## p(2×2) asymmetric-dimer phase of clean Si<sub>0.5</sub>Ge<sub>0.5</sub>(100), Si atom (in C4H12NSi; bonded to 2 C and N, and to Ge of the surface) of reacted SiMe2(NMe2)2 (split into C4H12NSi (on Ge and Si) and C2H6N (on Si)), coverage 0.82 × 10¹⁴ cm⁻²
HSE06 ΔSCF on r2SCAN+rVV10 geometries results
remark: its lab check passed, but had no case like this; one random arrangement of the alloy; other products may be lower
Si 2p3/2 core-electron binding energy (CEBE) from the adsorbate-free substrate's vacuum level on a scale anchored to one measured line: 106.09 eV
Si 2p3/2 chemical shift referenced to the substrate's own Si 2p3/2 line: 1.87 eV

## bare Si(100) in the p(2×2) buckled-dimer reconstruction, surface Si atom (bonded to 3 Si, and to O of the adsorbate; 0.5 Å below the adsorbate-free surface's top heavy atom) beside intact adsorbed Cr(CO)6, coverage 0.85 × 10¹⁴ cm⁻²
r2SCAN ΔSCF on r2SCAN+rVV10 geometries results
remark: its lab check passed, but had no case like this
Si 2p3/2 core-electron binding energy (CEBE) from the adsorbate-free substrate's vacuum level on a scale anchored to one measured line: 104.92 eV
Si 2p3/2 chemical shift referenced to the substrate's own Si 2p3/2 line: 0.68 eV
Si 2p3/2 XPS shift due to initial-state effects, measured from the substrate's own peak: 0.57 eV
final-state contribution to the Si 2p3/2 core-level shift relative to the substrate peak: 0.11 eV

## uncovered (111) face of CoSi<sub>2</sub> with a terminal silicon–cobalt–silicon trilayer, surface Si atom (bonded to H, 3 Co and 3 Si; level with the adsorbate-free surface's top heavy atom) beside reacted AlHMe2 (split into CH3Al (on Co and Si), H (on Co and Si) and CH3 (on Si)), coverage 0.91 × 10¹⁴ cm⁻²
RPBE ΔSCF on r2SCAN+rVV10 geometries results
remark: its lab check passed, but had no case like this; other products may be lower
binding energy of the Si 2p3/2 photoemission line (zero at the Fermi level, calibrated using one measured line): 99.06 eV
Si 2p3/2 chemical shift referenced to the substrate's own Si 2p3/2 line: -0.44 eV

## clean (111) surface of copper, Si atom (bonded to 2 H, and to 2 Cu of the surface) of intact adsorbed SiH2I2, coverage 1.14 × 10¹⁴ cm⁻²
PBEsol ΔSCF on r2SCAN+rVV10 geometries results
remark: its lab check passed, but had no case like this; partly dissociated, with a bond stretched by over 18%; at best metastable, as a reacted form is lower
binding energy of the Si 2p3/2 photoemission line (zero at the Fermi level, calibrated using one measured line): 100.21 eV

## pristine NiSi(010) in the Pnma setting with b as the smallest lattice parameter, surface Si atom (bonded to 4 Ni and Si, and to S of the adsorbate; 0.1 Å above the adsorbate-free surface's top heavy atom) beside reacted H2S (split into SH (on Si) and H (on Si)), coverage 0.89 × 10¹⁴ cm⁻²
r2SCAN ΔSCF on r2SCAN+rVV10 geometries results
remark: its lab check passed, but had no case like this; the thin slab distorts; the surface is metastable, as it has a lower form; other products may be lower
binding energy of the Si 2p3/2 photoemission line (zero at the Fermi level, calibrated using one measured line): 99.55 eV
Si 2p3/2 chemical shift referenced to the substrate's own Si 2p3/2 line: -0.02 eV
Si 2p3/2 XPS shift due to initial-state effects, measured from the substrate's own peak: -0.09 eV
final-state contribution to the Si 2p3/2 core-level shift relative to the substrate peak: 0.07 eV

## β-Si3N4(0001) with 6.0 Si-H and 6.0 NH per nm², surface Si atom (bonded to H and 3 N; 0.1 Å below the surface's top heavy atom; one of 9 alike)
PBEsol ΔSCF on r2SCAN+rVV10 geometries results
remark: its lab check passed, but had no case like this
Si 2p3/2 CEBE (vs. vacuum, calibrated to one measured line): 105.45 eV
Si 2p3/2 chemical shift referenced to the substrate's own Si 2p3/2 line: -0.05 eV

## bare Ge(100) in the p(2×2) buckled-dimer reconstruction, Si atom (in C3H9Si; bonded to 3 C, and to Ge of the surface) of the adsorbed product of the step SiMe3(NMe2) → SiMe3* + NMe2*, coverage 0.78 × 10¹⁴ cm⁻²
HSE06 ΔSCF on r2SCAN+rVV10 geometries results
remark: its lab check passed, but had no case like this; the product may have lower forms
Si 2p3/2 core-electron binding energy (CEBE) from the adsorbate-free substrate's vacuum level on a scale anchored to one measured line: 104.71 eV

## (101) surface of α-cristobalite SiO<sub>2</sub> bearing 2.4 trimethylsiloxy and 2.4 OH groups per square nanometer, surface Si atom (bonded to O and 2 C, and to O of the adsorbate; 1.3 Å below the adsorbate-free surface's top heavy atom) beside reacted N2O (turned into CH3N2O (with CH3 from the slab, on Si)), coverage 0.61 × 10¹⁴ cm⁻²
PBEsol ΔSCF on r2SCAN+rVV10 geometries results
remark: its lab check passed, but had no case like this; one of several forms of this termination; other products may be lower
Si 2p3/2 core-electron binding energy (CEBE) from the adsorbate-free substrate's vacuum level on a scale anchored to one measured line: 106.35 eV
Si 2p3/2 chemical shift referenced to the substrate's own Si 2p3/2 line: -1.23 eV

## bare TiN (100) substrate, Si atom (bonded to N and 3 C) of intact adsorbed SiMe3(NMe2), coverage 0.86 × 10¹⁴ cm⁻²
PBEsol ΔSCF on r2SCAN+rVV10 geometries results
remark: its lab check passed, but had no case like this; the hole is probably overscreened in this small cell
binding energy of the Si 2p3/2 photoemission line (zero at the Fermi level, calibrated using one measured line): 102.33 eV

## 4H-SiC(0001), with one H on each top Si atom, surface Si atom (bonded to 3 C, and to Mo of the adsorbate; level with the adsorbate-free surface's top heavy atom) beside the adsorbed product of the step Si-H* + MoO2Cl2 → Si-MoO2Cl* + HCl, coverage 1.02 per nm²
HSE06 ΔSCF on r2SCAN+rVV10 geometries results
remark: its lab check passed, but had no case like this; the product may have lower forms
Si 2p3/2 core-electron binding energy (CEBE) from the adsorbate-free substrate's vacuum level on a scale anchored to one measured line: 105.41 eV
Si 2p3/2 chemical shift referenced to the substrate's own Si 2p3/2 line: -0.23 eV

## pristine (001) facet of C54-type TiSi<sub>2</sub>, surface Si atom (bonded to Si and 4 Ti, and to Al of the adsorbate; 0.2 Å below the adsorbate-free surface's top heavy atom) beside reacted AlMe2Cl (inserted into a surface bond), coverage 0.64 × 10¹⁴ cm⁻²
RPBE ΔSCF on r2SCAN+rVV10 geometries results
remark: its lab check passed, but had no case like this; the thin slab distorts; the surface is metastable, as it has a lower form; other products may be lower
binding energy of the Si 2p3/2 photoemission line (zero at the Fermi level, calibrated using one measured line): 98.93 eV
Si 2p3/2 chemical shift referenced to the substrate's own Si 2p3/2 line: -0.15 eV

## bare amorphous InGaZnO4, Si atom (bonded to H and 3 N, and to O of the surface) of intact adsorbed SiH(NMe2)3, coverage 0.86 per nm²
r2SCAN ΔSCF on r2SCAN+rVV10 geometries results
remark: its lab check passed, but had no case like this; one small patch, and a learned potential made the glass; at best metastable, as a reacted form is lower; a bond of the surface opens
Si 2p3/2 core-electron binding energy (CEBE) from the adsorbate-free substrate's vacuum level on a scale anchored to one measured line: 107.00 eV

## H/Ru(0001) (1 ML, fcc hollow), Si atom (in C7H20NSi, which has no bond to the surface; bonded to 3 C and N) of reacted SiMe3(NEt2) (turned into C7H20NSi (with H from the slab, with no bond to the surface)), coverage 0.99 × 10¹⁴ cm⁻²
RPBE ΔSCF on r2SCAN+rVV10 geometries results
remark: its lab check passed, but had no case like this; other products may be lower; the hole is probably overscreened in this small cell; a charge-transfer final state, so the main line may lie higher
binding energy of the Si 2p3/2 photoemission line (zero at the Fermi level, calibrated using one measured line): 102.57 eV

## hydroxyl-covered monoclinic HfO<sub>2</sub>(-111) with OH densities of 2.3 nm⁻² (terminal) and 2.3 nm⁻² (bridging), Si atom (in Cl5Si2; bonded to 2 Cl and Si, and to 2 O of the surface) of the adsorbed product of the step O-H* + Si2Cl6 → O-Si(SiCl3)Cl2* + HCl (SiCl3 = trichlorosilyl), coverage 0.76 × 10¹⁴ cm⁻²
PBEsol ΔSCF on r2SCAN+rVV10 geometries results
remark: its lab check passed, but had no case like this; the product may have lower forms
Si 2p3/2 core-electron binding energy (CEBE) from the adsorbate-free substrate's vacuum level on a scale anchored to one measured line: 106.69 eV

## bare GaAs (110) substrate, Si atom (bonded to N and 3 C) of intact adsorbed SiMe3(NMe2), coverage 0.74 × 10¹⁴ cm⁻²
r2SCAN ΔSCF on r2SCAN+rVV10 geometries results
remark: its lab check passed, but had no case like this
Si 2p3/2 core-electron binding energy (CEBE) from the adsorbate-free substrate's vacuum level on a scale anchored to one measured line: 106.26 eV

## gaseous tris(dimethylamino)(methyl)silane (SiMe(NMe2)3), Si atom (bonded to 3 N and C), isolated-molecule calculation
r2SCAN ΔSCF on r2SCAN+rVV10 geometries results
Si 2p3/2 CEBE (vs. vacuum, calibrated to one measured line): 106.05 eV
Si 2p3/2 XPS peak shift in binding energy, referenced to Si with 4 bonded H neighbours in SiH<sub>4</sub> vapour: -1.05 eV
initial-state Si 2p3/2 chemical shift referenced to Si bonded to 4 H atoms in the free SiH<sub>4</sub> molecule: -0.37 eV
Si 2p3/2 final-state shift (screening part only) vs. Si bonded to 4 H in SiH<sub>4</sub>(g): -0.68 eV

## clean (111) surface of iridium, Si atom (in C3H9Si; bonded to 3 C, and to Ir of the surface) of reacted SiMe3Cl (split into C3H9Si (on Ir) and Cl (on Ir)), coverage 0.98 × 10¹⁴ cm⁻²
RPBE ΔSCF on r2SCAN+rVV10 geometries results
remark: its lab check passed, but had no case like this; other products may be lower
binding energy of the Si 2p3/2 photoemission line (zero at the Fermi level, calibrated using one measured line): 98.92 eV